Simulation summary

| Compound | Symmetry | Case | Theory | Remark | Result | measured |
|---|---|---|---|---|---|---|
| SnGe2O6 | No. 5 | neutral O vacancy (VO) (site 3 of 3), 36-atom supercell, elemental reference states | DFT-PBE | doubtful: it includes the strain energy of another functional's geometry | defect formation enthalpy ΔHf 2.9 eV | - |
| ordered W0.5Mo0.5Te2 | No. 31 | sheet, 2 ML | DFT (LDA) | - | workfunction 4.7 eV | - |
| hexagonal GaN | - | (10-10) surface plane, d_slab = 5.6 Å | DFT-PBE | - | mean nearest-neighbour distance 1.863 Å; slab thickness d between the centres of the outermost atoms 3.679 Å; shortest interatomic contact 1.837 Å | - |
| Zn2As3I | C2/c | (001) surface, 15.4 Å film | PET-MAD-S 1.6 (machine-learned potential) | - | surface energy γ 0.8 J m-2 | - |
| W2MoSi6 | C222 | - | DFT-PBE | - | enthalpy of formation -0.3 eV atom⁻¹ | - |
| AgLi3 | No. 225 | neutral Li antisite on the Ag site (LiAg), Ag-rich case, periodic cell with 32 atoms | LAK | doubtful: it includes the strain energy of another functional's geometry | defect formation enthalpy ΔHf 0.7 eV | - |
| Na2KBN2 | No. 139 | Zn on the Na site (ZnNa), substituted fraction x = 1/10 | DFT-PBEsol | - | energy of substitution 1.5 eV | - |
| SnZrPbBaO6 | No. 25 | - | SevenNet-0 (machine-learned potential) | - | largest normal-mode wavenumber at the simulation cell's Brillouin-zone center 717.3 cm⁻¹ | - |
| BiSbSeTe2 | No. 10 | sheet, 1-layer slab | r2SCAN+rVV10 | - | CBM depth below vacuum 4.4 eV | - |
| BiSb3Se6 | - | neutral Bi antisite on the Sb site (BiSb) (site 1 of 3) in a sheet, 20-atom supercell | DFT (LDA) | - | E_vac − E_VBM 5.6 eV | - |
| SnZnAu2Te4 | No. 121 | Al on the Sn site (AlSn), substituted fraction x = 1/4 | optB88-vdW | doubtful: it includes the strain energy of another functional's geometry | energy of substitution -1.0 eV | - |
| HfO2 | No. 29 | (100) surface plane, d_slab = 7.8 Å | DFT-PBEsol | - | CBM depth below vacuum 3.2 eV | HfO2 (phase not stated): electron affinity = 2.5 eV |
| Ga2Ca | No. 194 | neutral Ga vacancy (VGa), Ga-rich case, periodic cell with 24 atoms | DFT-PBE | - | defect formation enthalpy ΔHf 1.6 eV | - |
| W4S3Se4Te | No. 8 | - | r2SCAN+D3(BJ) | - | enthalpy of formation -0.7 eV atom⁻¹ | - |
| ordered Ga0.5Al1.5O3 | No. 146 | neutral Al vacancy (VAl) (site 3 of 3), 40-atom supercell, elemental reference states | MACE-MPA-0 (machine-learned potential) | - | defect formation enthalpy ΔHf 11.8 eV | - |
| orthorhombic BaCl2 | Pnma | - | DFT-PBEsol | - | low-frequency dielectric constant 10 | static permittivity = 9.81 (298 K) |
| HfTiCN | No. 160 | neutral interstitial O (O_i), 28-atom supercell | DFT-r2SCAN | - | maximum host-atom displacement 0.305 Å | - |
| Li3Cl2I | No. 139 | (110) surface plane, d_slab = 5.5 Å | DFT-r2SCAN | - | CBM depth below vacuum 1.1 eV | - |
| Ta2O5 | No. 59 | - | PBE0 | - | calculated maximum gap around the Fermi energy 4.464 eV; calculated ε(lowest unoccupied) − ε(highest occupied) 4.464 eV | Ta2O5 (phase not stated): band gap = 4.0 eV (n-type) |
| Sc3AlO6 | R3 | - | DFT-PBEsol | - | bulk modulus K 194 GPa | - |
| ordered Si1.5Ge1.5N4 | No. 5 | - | DFT-r2SCAN | - | volume per atom 10 Å³ per atom | - |
| Ti2GeO6 | No. 5 | - | rigid-ion Morse (force field) | doubtful | bulk modulus K 95 GPa | - |
| AuCs3Ge4 | No. 59 | - | DFT-PBEsol | - | enthalpy of formation -0.3 eV atom⁻¹ | - |
| 1T-SnSe2 | - | sheet, 2 ML | MS2 | - | CBM depth below vacuum 5.2 eV | SnSe2 (P-3m1): electron affinity = 5.18 eV (n-type) |